First-principles data

Compound; Space group; Case; Method; Result
gallium mononitride; -; indium-on-gallium substitution neighboring a lithium-on-gallium substitution, charge 0, spin 1, about C1 symmetry, nucleus: Ga with 4 N at 1.91 to 1.96 Å, 1.96 Å from the atom with the most spin; HSE; "C_Q(⁶⁹Ga) 17.1 MHz; EFG asymmetry parameter η 0.33; Voronoi spin population of the atom -0.005 electrons; s-projected spin magnetization within the atom's PAW sphere -0.005 electrons; p-orbital spin population in the atom's PAW sphere -0.011 electrons; d-orbital spin population in the atom's PAW sphere 0.010 electrons"
beta-gallium sesquioxide; C2/m; beryllium-on-gallium substitution neighboring a silicon-on-gallium substitution, charge +1, spin 1/2, on the Ga site with 4 O at a mean 1.84 Å and the Ga site with 4 O at a mean 1.84 Å, about Cs symmetry, nucleus: Ga with 6 O at 1.92 to 2.08 Å, 4.2 Å from the atom with the most spin, mean of 2 alike; DD-PBE0 on HSE06 geometries; "C_Q(⁶⁹Ga) 21.4 MHz; Voronoi spin population of the atom 0.000 electrons"